First-principles data

crystal; space group; functional; result
VOF2; P2; r2SCAN+U; "electrons per atom (filled shells, V 3d) 2.9; band centre from the valence band top (filled shells, V 3d) -3.25 eV; electrons per atom (filled shells, O 2p) 4.6; band centre from the valence band top (filled shells, O 2p) -3.18 eV; electrons per atom (filled shells, F 2p) 5.6; band centre from the valence band top (filled shells, F 2p) -4.68 eV"
CaRh3; C2/m; r2SCAN; "electrons per atom (filled shells, Rh 4d) 8.4; band centre from the Fermi level (filled shells, Rh 4d) -2.38 eV"
CaLa2PtO6; P2_1/c; r2SCAN; "electrons per atom (filled shells, La 5d) 1.2; band centre from the valence band top (filled shells, La 5d) -3.14 eV; electrons per atom (filled shells, La 4f) 0.2; band centre from the valence band top (filled shells, La 4f) -2.18 eV; electrons per atom (filled shells, Pt 5d) 7.6; band centre from the valence band top (filled shells, Pt 5d) -3.52 eV"
Ru2Rh9Pt; P4/mmm; r2SCAN; "electrons per atom (filled shells, Ru 4d) 7.1; band centre from the Fermi level (filled shells, Ru 4d) -3.09 eV; electrons per atom (filled shells, Rh 4d) 8.1; band centre from the Fermi level (filled shells, Rh 4d) -3.20 eV; electrons per atom (filled shells, Pt 5d) 8.9; band centre from the Fermi level (filled shells, Pt 5d) -3.85 eV"
TiTaInC; P-6m2; r2SCAN; "electrons per atom (filled shells, In 5p) 2.3; band centre from the Fermi level (filled shells, In 5p) -3.40 eV; electrons per atom (filled shells, C 2p) 3.3; band centre from the Fermi level (filled shells, C 2p) -4.39 eV"
Mn3Sc3S8; C2/m; r2SCAN; "electrons per atom (filled shells, Mn 3d) 5.2; band centre from the valence band top (filled shells, Mn 3d) -2.85 eV; electrons per atom (filled shells, Sc 3d) 1.6; electrons per atom (filled shells, S 3p) 4.9; band centre from the valence band top (filled shells, S 3p) -2.69 eV"
RuC4O4; Ibam; r2SCAN+rVV10; "electrons per atom (filled shells, Ru 4d) 7.1; band centre from the valence band top (filled shells, Ru 4d) -3.05 eV; electrons per atom (filled shells, C 2p) 2.1; band centre from the valence band top (filled shells, C 2p) -6.78 eV; electrons per atom (filled shells, O 2p) 4.4; band centre from the valence band top (filled shells, O 2p) -7.17 eV"
TiNb14Al; P4/mmm; r2SCAN; "electrons per atom (filled shells, Ti 3d) 2.7; band centre from the Fermi level (filled shells, Ti 3d) -1.20 eV; electrons per atom (filled shells, Nb 4d) 4.3; band centre from the Fermi level (filled shells, Nb 4d) -1.72 eV; electrons per atom (filled shells, Al 3p) 2.3; band centre from the Fermi level (filled shells, Al 3p) -2.56 eV"
Sc4InSiN2; P-6m2; r2SCAN; "electrons per atom (filled shells, Sc 3d) 1.7; band centre from the Fermi level (filled shells, Sc 3d) -2.58 eV; electrons per atom (filled shells, In 5s) 1.2; band centre from the Fermi level (filled shells, In 5s) -5.26 eV; electrons per atom (filled shells, In 5p) 2.4; band centre from the Fermi level (filled shells, In 5p) -2.34 eV"
CuInHfSe3; P2_1/m; r2SCAN; "electrons per atom (filled shells, Cu 3d) 9.7; band centre from the valence band top (filled shells, Cu 3d) -2.47 eV; electrons per atom (filled shells, In 5s) 1.9; band centre from the valence band top (filled shells, In 5s) -3.50 eV; electrons per atom (filled shells, In 5p) 0.9; electrons per atom (filled shells, Hf 5d) 2.7"
RbGeBr3; Pna21; r2SCAN+rVV10; "electrons per atom (filled shells, Rb 4p) 6.0; band centre from the valence band top (filled shells, Rb 4p) -10.70 eV; electrons per atom (filled shells, Ge 4s) 1.9; band centre from the valence band top (filled shells, Ge 4s) -6.70 eV; electrons per atom (filled shells, Ge 4p) 1.8; electrons per atom (filled shells, Br 4p) 5.4"
Cr6AlGe; Pm-3; r2SCAN; "electrons per atom (filled shells, Ge 4p) 3.1; band centre from the Fermi level (filled shells, Ge 4p) -4.13 eV"
ThFeAsN; P4/nmm; r2SCAN; "electrons per atom (filled shells, Th 6d) 1.9; band centre from the valence band top (filled shells, Th 6d) -3.47 eV; electrons per atom (filled shells, Th 5f) 0.7; band centre from the valence band top (filled shells, Th 5f) -2.23 eV; electrons per atom (filled shells, Fe 3d) 6.7; band centre from the valence band top (filled shells, Fe 3d) -2.92 eV"
C2H12N2O16S3U2; P1; r2SCAN+rVV10; "electrons per atom (filled shells, O 2p) 4.7; band centre from the valence band top (filled shells, O 2p) -2.64 eV"
Rb3La2AcTe6; C2/m; r2SCAN+rVV10; "electrons per atom (filled shells, Rb 4p) 6.0; band centre from the valence band top (filled shells, Rb 4p) -10.65 eV; electrons per atom (filled shells, La 5d) 1.8; electrons per atom (filled shells, La 4f) 0.2; band centre from the valence band top (filled shells, La 4f) -0.62 eV; electrons per atom (filled shells, Ac 6d) 1.9"
FrRbSnO3; C2/c; r2SCAN; "electrons per atom (filled shells, Rb 4p) 6.0; band centre from the valence band top (filled shells, Rb 4p) -9.81 eV; electrons per atom (filled shells, Sn 5s) 0.7; band centre from the valence band top (filled shells, Sn 5s) -5.68 eV; electrons per atom (filled shells, Sn 5p) 1.0; band centre from the valence band top (filled shells, Sn 5p) -3.00 eV"
NaNpP2O7; C2; r2SCAN+U; "electrons per atom (filled shells, O 2p) 4.8; band centre from the valence band top (filled shells, O 2p) -5.36 eV"
LaMgIn; Imma; r2SCAN; "electrons per atom (filled shells, La 5d) 2.4; band centre from the Fermi level (filled shells, La 5d) -1.45 eV; electrons per atom (filled shells, La 4f) 0.1; band centre from the Fermi level (filled shells, La 4f) -0.91 eV; electrons per atom (filled shells, In 5s) 1.3; band centre from the Fermi level (filled shells, In 5s) -5.54 eV"
K4Ag3O6; C2/m; r2SCAN; "electrons per atom (filled shells, K 3p) 5.9; band centre from the valence band top (filled shells, K 3p) -13.54 eV; electrons per atom (filled shells, Ag 4d) 9.2; band centre from the valence band top (filled shells, Ag 4d) -5.11 eV; electrons per atom (filled shells, O 2p) 5.0; band centre from the valence band top (filled shells, O 2p) -3.02 eV"
CuSn4S8; F-43m; r2SCAN; "electrons per atom (filled shells, Cu 3d) 9.7; band centre from the Fermi level (filled shells, Cu 3d) -2.71 eV; electrons per atom (filled shells, Sn 5s) 1.3; band centre from the Fermi level (filled shells, Sn 5s) -8.84 eV; electrons per atom (filled shells, Sn 5p) 1.9; electrons per atom (filled shells, S 3p) 4.6"
LaNiSi2; Cmmm; r2SCAN; "electrons per atom (filled shells, La 5d) 2.4; band centre from the Fermi level (filled shells, La 5d) -2.80 eV; electrons per atom (filled shells, La 4f) 0.2; band centre from the Fermi level (filled shells, La 4f) -1.98 eV; electrons per atom (filled shells, Ni 3d) 8.9; band centre from the Fermi level (filled shells, Ni 3d) -2.45 eV"
CrNpOSe2; C2/m; r2SCAN; "electrons per atom (filled shells, O 2p) 4.8; band centre from the Fermi level (filled shells, O 2p) -4.99 eV; electrons per atom (filled shells, Se 4p) 4.5; band centre from the Fermi level (filled shells, Se 4p) -3.46 eV"
Sr10Cu5WMo4O30; C2/m; r2SCAN+U; "electrons per atom (filled shells, O 2p) 5.1; band centre from the valence band top (filled shells, O 2p) -2.48 eV"
In2AlAsSe3; Cm; r2SCAN+rVV10; "electrons per atom (filled shells, In 5s) 1.0; band centre from the valence band top (filled shells, In 5s) -6.24 eV; electrons per atom (filled shells, In 5p) 1.6; electrons per atom (filled shells, Al 3p) 1.7; electrons per atom (filled shells, As 4s) 1.5; band centre from the valence band top (filled shells, As 4s) -11.00 eV"
CsAgTe3; C2/c; r2SCAN+rVV10; "electrons per atom (filled shells, Cs 5p) 6.0; band centre from the valence band top (filled shells, Cs 5p) -8.63 eV; electrons per atom (filled shells, Ag 4d) 9.8; band centre from the valence band top (filled shells, Ag 4d) -4.25 eV; electrons per atom (filled shells, Te 5s) 1.9; band centre from the valence band top (filled shells, Te 5s) -10.98 eV"
Ca2RhO4; Cmmm; r2SCAN; "electrons per atom (filled shells, Rh 4d) 7.0; band centre from the Fermi level (filled shells, Rh 4d) -3.23 eV; electrons per atom (filled shells, O 2p) 5.1; band centre from the Fermi level (filled shells, O 2p) -3.13 eV"
La6NiIn2; P-62m; r2SCAN; "electrons per atom (filled shells, La 5d) 2.2; band centre from the Fermi level (filled shells, La 5d) -1.26 eV; electrons per atom (filled shells, La 4f) 0.1; band centre from the Fermi level (filled shells, La 4f) -0.97 eV; electrons per atom (filled shells, Ni 3d) 8.8; band centre from the Fermi level (filled shells, Ni 3d) -2.10 eV"
Ag3CuS2; R-3m; r2SCAN+rVV10; "electrons per atom (filled shells, Ag 4d) 9.8; band centre from the valence band top (filled shells, Ag 4d) -3.40 eV; electrons per atom (filled shells, Cu 3d) 9.7; band centre from the valence band top (filled shells, Cu 3d) -1.40 eV; electrons per atom (filled shells, S 3p) 4.9; band centre from the valence band top (filled shells, S 3p) -3.35 eV"
Y2MnRh4P3; P-4m2; r2SCAN; "electrons per atom (filled shells, P 3p) 3.6; band centre from the Fermi level (filled shells, P 3p) -4.94 eV"
La5Au2; C2/c; r2SCAN; "electrons per atom (filled shells, La 5d) 2.2; band centre from the Fermi level (filled shells, La 5d) -1.29 eV; electrons per atom (filled shells, La 4f) 0.1; band centre from the Fermi level (filled shells, La 4f) -1.42 eV; electrons per atom (filled shells, Au 5d) 9.4; band centre from the Fermi level (filled shells, Au 5d) -5.14 eV"
CaTaNb2O8; Cmmm; r2SCAN; "electrons per atom (filled shells, Ta 5d) 2.3; band centre from the Fermi level (filled shells, Ta 5d) -6.80 eV; electrons per atom (filled shells, Nb 4d) 2.6; band centre from the Fermi level (filled shells, Nb 4d) -5.89 eV; electrons per atom (filled shells, O 2p) 4.9; band centre from the Fermi level (filled shells, O 2p) -5.30 eV"
C8H12N2O6; P2_1; r2SCAN+rVV10; "electrons per atom (filled shells, N 2p) 3.2; band centre from the valence band top (filled shells, N 2p) -5.92 eV"